First-principles data

| Formula | System | Method | Remark | Log10 of the net rate per site in s⁻¹, ignoring competing reactions (150 °C) | Log10 of the net rate per site in s⁻¹, ignoring competing reactions (250 °C) | Log10 of the net rate per site in s⁻¹, ignoring competing reactions (350 °C) | Log10 of the net rate per site in s⁻¹, ignoring competing reactions (450 °C) |
|---|---|---|---|---|---|---|---|
| bare a-Al2O3 | reaction Ru(tmm)(CO)3 → Ru(tmm)(CO)2* + CO (Ru(tmm)(CO)3 = tricarbonyl(trimethylenemethane)ruthenium), lateral cell area 1.11 nm², under 10 Pa of gas | transition-state theory on HSE06-D3(BJ)//r2SCAN+rVV10 | r2SCAN+rVV10 missed its lab check on sticking probabilities; one patch of a glass that a learned potential made; the adsorbed molecule has a nearly broken bond | -0.9 | 1.0 | 1.0 | 1.0 |
| clean TiN(100) surface | reaction NiCp2 → C10H9Ni* + H* (by C-H scission, with the H going to the surface's N; NiCp2 = bis(cyclopentadienyl)nickel), lateral cell area 1.16 nm², under 10 Pa of gas | transition-state theory on optB88-vdW//r2SCAN+rVV10 | r2SCAN+rVV10 missed its lab check on sticking probabilities; a higher saddle may lie on the way; a lower path may exist; the adsorbed molecule has a nearly broken bond; the product can fall back, so it assumes a further step that takes 1 s; with estimated vibrations | -11.0 | -8.9 | -7.5 | -6.4 |